| compound | space group | system | theory | remark | electron effective mass [electron masses] | observed |
|---|---|---|---|---|---|---|
| WSeTe | - | 2D slab, strained +2% along both in-plane axes | WC | - | 0.33 | - |
| hexagonal PbSrPt2O6 | P-6m2 | - | LAK | - | 0.76 | - |
| MgTiO3 | C2/m | +3% biaxial strain in the (001) plane, other dimensions held | DFT (PBE) | doubtful | 4.22 | - |
| rhombohedral Ge3Si3N8 | R3 | uniaxial [0001] strain of -2.4% | PBE+D3 | - | 0.39 | - |
| tetragonal Ba2ZrSnO6 | P4/mmm | uniaxial [001] strain of +1.5% | DFT (LDA) | - | 0.31 | - |
| MgSn5O6 | P4mm | +1.6% biaxial strain in the (001) plane, other dimensions held | MS2 | - | 0.36 | - |
| monoclinic Tl2Y2S3O | Pm | +1% biaxial strain parallel to (001) | r2SCAN+rVV10 | - | 0.64 | - |
| Ba3Zr2S7 | I4/mmm | -2.4% biaxial strain in the (001) plane, other dimensions held | r2SCAN+D3(BJ)-ATM | - | 0.24 | - |
| orthorhombic Ba2CaHf3O9 | Cmmm | - | DFT (LDA) | - | 0.46 | - |
| In2VPO8 | Amm2 | +3.6% biaxial strain in the (001) plane, other dimensions held | DFT (PBEsol) | - | 0.55 | - |
| monoclinic GeSi5N8 | Pm | +6.75% [010]/[001] shear strain | GFN1-xTB (tight binding) | - | 0.91 | - |
| AlH3 | R-3c | +2% uniaxial strain along [0001], other dimensions held | DFT (LDA) | - | 0.30 | - |
| tetragonal Sr2HfTiO6 | P4/mmm | - | DFT (PBE) | doubtful | 0.69 | - |
| cubic perovskite potassium nickel trifluoride | - | uniaxial [110] strain of -1.2% | DFT (PBE) | doubtful | 2.29 | - |
| Ca3AsSb | Pmm2 | -1% biaxial strain in the (001) plane | RPBE | - | 0.80 | - |
| monoclinic Sn2Ge2SeTe3 | Cm | uniaxial [001] strain of -1.5% | DFT (r2SCAN) | doubtful | 0.24 | - |
| rock-salt LiCl | Fm-3m | +3% biaxial strain in the (110) plane | DFT (PBE) | - | 0.47 | - |
| tetragonal Li6HgO4 | P42/nmc | - | LDA (VWN) | - | 0.54 | - |
| Be2Zn3S4Se | R3m | +2.4% uniaxial strain along [11-20] | DFT (PBEsol) | - | 0.21 | - |
| monoclinic PdAs6H12O4 | C2/m | - | r2SCAN+rVV10 | - | 1.35 | - |
| SnZrSi2O8 | I-4m2 | - | mBJ | - | 0.53 | - |
| orthorhombic Sc3BN4 | Cmc21 | - | DFT (PBE) | - | 0.73 | - |
| tetragonal Ca2TiSnO6 | P4/mmm | P = 12 GPa | DFT (PBEsol) | doubtful | 0.60 | - |
| orthorhombic Hf3GeO8 | Pmm2 | - | DFT (r2SCAN) | - | 0.48 | - |
| 2H-silicon carbide | - | ε = -2.25% along [11-20], all other strain components zero | WC | - | 0.35 | unstrained SiC (phase not stated): electron mass = 0.6 m_e (mean value) |
| monoclinic W3MoS5Se3 | Pm | - | rev-vdW-DF2 | doubtful | 0.79 | - |
| tetragonal KInTe2 | I4/mcm | in the unit cell of TlInTe2 | DFT (PBEsol) | - | 0.23 | - |
| CuGaSiO4 | I212121 | at 3 GPa | TPSS | - | 0.55 | - |
| Mg4CdHgAs4 | Pm | - | vdW-DF-cx | doubtful: the gap is so narrow that the bands may be inverted | 0.04 | - |
| Pb3HfZr2Se9 | P3m1 | - | DFT (r2SCAN) | - | 0.83 | - |
| W2SSe3 | Pmn21 | -0.75% biaxial strain in the (001) plane | DFT (LDA) | doubtful | 0.43 | - |
| sulvanite-type copper tantalum selenide | - | uniaxial [111] strain of +0.8% | optB88-vdW | - | 1.11 | - |